When a Ga atom (bonded to 4 O; 3.52 Å from the defect) at an O vacancy holding one H (charge -1; as H on metal; the missing O was bonded to 3 Ga; nearest metals Ga at 1.7 Å, Ga at 1.7 Å, Ga at 1.7 Å, Ga at 3.5 Å and Ga at 3.7 Å) in In-Ga-Zn oxide (amorphous, 1:4:1 metal atomic ratio) is calculated with r2SCAN (remark: such values missed their lab check; a learned potential made the glass; metals trap two of the electrons, and in HSE06 such forms are almost never as stable as charge +1), the NQCC C_Q for Ga-71 is 20.6 MHz and the electric field gradient asymmetry parameter is 0.29. When a Ga atom (bonded to 4 O; 3.79 Å from the defect) at an O vacancy holding one H (charge -1; as H on metal; the missing O was bonded to 1 In and 2 Ga; nearest metals Ga at 1.6 Å, In at 1.7 Å, Ga at 2.2 Å, Ga at 3.3 Å and In at 3.4 Å) in amorphous ternary oxide containing indium and gallium in a mole ratio of 1 to 5 is calculated with HSE06 on r²SCAN geometries (remark: such values missed their lab check; a learned potential made the glass; metals trap two of the electrons, and in HSE06 such forms are almost never as stable as charge +1; includes a lasting rearrangement of the glass), the NQCC C_Q for Ga-71 is -15.6 MHz. We ran HSE06 on r²SCAN geometries on a Ga atom (bonded to 4 O and 1 H; to 4 O without the defect; 1.57 Å from the defect) at an O vacancy holding one H (charge +1; as H on metal; the missing O was bonded to 3 Ga; nearest metals Ga at 1.6 Å, Ga at 1.9 Å, Ga at 2.3 Å, Ga at 3.2 Å and Ga at 3.6 Å) in amorphous ternary oxide containing gallium and zinc in a mole ratio of 5 to 1 (remark: such values missed their lab check; a learned potential made the glass; includes a lasting rearrangement of the glass) and found that its NQCC C_Q for Ga-71 is -26.4 MHz. When a Ga atom (bonded to 4 O; 3.67 Å from the defect) at an O vacancy (charge 0; the missing O was bonded to 1 In and 2 Ga; nearest metals In at 1.6 Å, Ga at 1.7 Å, Ga at 2.4 Å, Ga at 3.2 Å and Ga at 3.7 Å) in amorphous ternary oxide containing indium and gallium in a mole ratio of 1 to 2 is calculated with r2SCAN (remark: such values missed their lab check; a learned potential made the glass), the NQCC C_Q for Ga-71 is 14.2 MHz and the electric field gradient asymmetry parameter is 0.88. We ran r2SCAN on a Ga atom (bonded to 5 O; to 4 O without the defect; 3.79 Å from the defect) at an O vacancy with one H 3.0 Å away (charge -1; as H on metal; the missing O was bonded to 3 Ga; the metals nearest to the vacant site are Ga at 1.5 Å, Ga at 1.8 Å, Ga at 2.3 Å, Ga at 3.2 Å and Ga at 3.5 Å) in amorphous Ga2O3 (remark: such values missed their lab check; a learned potential made the glass; metals trap two of the electrons) and found that its NQCC C_Q for Ga-71 is 16.3 MHz and its electric field gradient asymmetry parameter is 0.86.